DFT results

Compound, System, Functional, Remark, Result
V_Si near the interface of Si₀.₇₅Ge₀.₂₅ grown pseudomorphically on Si(001), "d = 4.8 Å into Si from interface 1, 4 bonded Si neighbours", r²SCAN, one site in one model; the same calculation in HSE06 missed its lab check, U_eff = E(q+1) + E(q−1) − 2E(q) at q = +1 0.09 eV; U_eff = E(q+1) + E(q−1) − 2E(q) at q = 0 0.45 eV; U_eff = E(q+1) + E(q−1) − 2E(q) at q = -1 0.13 eV
gas-phase reaction Si(NHiPr)(NMe2)3 → Si(NH2)(NMe2)3 + propene, -, PBE0-D3(BJ), not checked against measurements, reaction enthalpy at 298 K 80.6 kJ mol⁻¹; entropy of reaction at 298 K and 1 bar 194 J/(mol K)